First-principles data

When TeMoO6 (space group P4mm) is calculated with PBEsol, the elastic stiffness constant C44 is 63.80 GPa, the Poisson's ratio ν_H in the Hill approximation is 0.247, the longitudinal sound velocity v_l (polycrystalline) is 8.206 km s⁻¹, the v_t (polycrystal) is 4.756 km s⁻¹ and the Debye characteristic temperature from elastic data is 657.3 K.

We ran SevenNet-l3i5 (machine-learned potential) on La2LuScO6 (space group P-6m2) and found that its elastic stiffness constant C44 is 68.43 GPa, its Poisson's ratio ν_H in the Hill approximation is 0.309, its longitudinal sound velocity v_l (polycrystalline) is 5.727 km s⁻¹, its v_t (polycrystal) is 3.009 km s⁻¹ and its Debye characteristic temperature from elastic data is 399.7 K.

When Ga7P4As2Sb (space group R3m) is calculated with PET-OMAD-S+D3(BJ) (machine-learned potential), the elastic stiffness constant C44 is 33.11 GPa.

When Cs2CuAsBr6 (space group P4/mmm) is calculated with PET-OMAD-S (machine-learned potential), the elastic stiffness constant C44 is 13.84 GPa.

We ran SevenNet-l3i5 (machine-learned potential) on Zr3Co3GeSi2 (space group P-6) and found that its elastic stiffness constant C44 is 80.33 GPa, its Poisson's ratio ν_H in the Hill approximation is 0.343, its longitudinal sound velocity v_l (polycrystalline) is 5.850 km s⁻¹, its v_t (polycrystal) is 2.862 km s⁻¹ and its Debye characteristic temperature from elastic data is 387.6 K.

When LaBiSc2O6 (space group P-3m1) is calculated with MACE-MPA-0 (machine-learned potential), the elastic stiffness constant C44 is 68.39 GPa.

When HgZnSe2 (space group P3m1) is calculated with PBEsol, the elastic stiffness constant C44 is 16.70 GPa, the Poisson's ratio ν_H in the Hill approximation is 0.350, the longitudinal sound velocity v_l (polycrystalline) is 3.421 km s⁻¹, the v_t (polycrystal) is 1.643 km s⁻¹ and the Debye characteristic temperature from elastic data is 186.9 K.

We ran MACE-MPA-0 (machine-learned potential) on Sn5Si3 (space group P3m1) and found that its elastic stiffness constant C44 is 14.87 GPa, its Poisson's ratio ν_H in the Hill approximation is 0.359, its Vickers hardness (empirical model) is 2.501 GPa, its longitudinal sound velocity v_l (polycrystalline) is 3.972 km s⁻¹, its v_t (polycrystal) is 1.862 km s⁻¹ and its Debye characteristic temperature from elastic data is 202.1 K.

When In2GaAlSe6 (space group R3) is calculated with MACE-MPA-0 (machine-learned potential), the elastic stiffness constant C44 is 9.09 GPa.

When VWCO (space group P3m1) is calculated with PBE, the elastic stiffness constant C44 is -46.29 GPa.

When Cs3NbAl2Ge3 (space group P-62m) is calculated with PET-OMat-S (machine-learned potential), the elastic stiffness constant C44 is 9.12 GPa.

We ran SevenNet-0 (machine-learned potential) on C3Si (space group P-4m2) (remark: doubtful: it relaxed to a cell whose proportions differ from the given one's by over 8%) and found that its elastic stiffness constant C44 is 250.9 GPa, its Poisson's ratio ν_H in the Hill approximation is 0.210, its Vickers hardness (empirical model) is 32.03 GPa, its longitudinal sound velocity v_l (polycrystalline) is 13.08 km s⁻¹, its v_t (polycrystal) is 7.920 km s⁻¹ and its Debye characteristic temperature from elastic data is 1310 K.